{"compound": "orthorhombic NbVMo₃(001)", "space_group": "Cmcm", "system": "8.8 Å slab", "method": "HSE06 hybrid DFT", "remark": "doubtful: it includes the strain energy of another functional's geometry", "surface energy [J/m^2]": 2.94}
{"compound": "tetragonal ScZrTe(001)", "space_group": "P4/nmm", "system": "7.9 Å slab", "method": "r2SCAN meta-GGA", "surface energy [J/m^2]": 1.10}
{"compound": "tetragonal Sc₄Pd₅Ag(110)", "space_group": "P4/mmm", "system": "9.3 Å slab", "method": "r2SCAN+SOC", "remark": "doubtful: it includes the strain energy of another functional's geometry", "surface energy [J/m^2]": 1.24}
{"compound": "monoclinic Zr₅S₂(001)", "space_group": "C2/c", "system": "15.9 Å slab", "method": "r2SCAN+SOC", "remark": "doubtful: it includes the strain energy of another functional's geometry", "surface energy [J/m^2]": 1.68}